Computed values

Crystal & Case & Functional & Remark & Energy of the +1/-1 transition level relative to the valence-band edge of In0.5Ga0.5As [eV] & Distance below the In0.5Ga0.5As CBM of the Fermi level at which charge states +1 and -1 have equal formation energy [eV] & Thermodynamic charge-state transition energy (+1/-1) measured from the valence band top of amorphous Al2O3 [eV] & CTL (+1/-1) depth below the a-Al2O3 CBM [eV] \\
\hline
arsenic vacancy near the interface of (110)-oriented In0.5Ga0.5As with Al2O3 & 0.6 Å into the In0.5Ga0.5As from interface 1, the upper (110) face of In0.5Ga0.5As against Al2O3, at a site bonded to 1 Al + 2 Ga + 1 In & HSE06 & one site in one model; includes a wider rearrangement of the stack; not converged with the cell's size; this method missed its lab check & 0.36 & 0.16 & 4.46 & 0.98 \\